At the MACE-MPA-0 (machine-learned potential) level, ordered Mg₀.₄Zn₀.₆O (#44) shows a bulk modulus B of 123 GPa.
According to DFT (PBEsol), InGaN2 (P3m1) (+2% biaxial strain in the (0001) plane) has an E(ε) − E(0) of 9.314 meV per atom and a mean in-plane stress σ_∥ (positive = tensile) of 5.556 GPa.
According to DFT (PBE), Ta₂VSi₆ (#21) has an E_form of -0.46 eV atom⁻¹.
According to DFT (PBE), a sheet of InSbTe₃ (remark: doubtful) has an electron affinity (EA) of 4.60 eV.
At the HSE06@PBE level, cubic K2ReBr6 (Fm-3m) (+1% biaxial strain in the (111) plane) (remark: not the ground state) shows a largest local magnetic moment (spin contribution) of 2.211 Bohr magnetons.
According to DFT (PBEsol), PbHf2SiO8 (Pm) has an average volume per atom of 11.6 Å³/atom.
According to PET-OMat-S (machine-learned potential), La₃In (#194) (-3.6% biaxial strain in (101̄0), no Poisson relaxation) has an E(ε) − E(0) of 23.45 meV per atom and a mean in-plane stress σ_∥ (positive = tensile) of -3.500 GPa.
At the vdW-DF-cx level, Ag₅CdSn₂ (#25) shows an E_form of -0.03 eV atom⁻¹.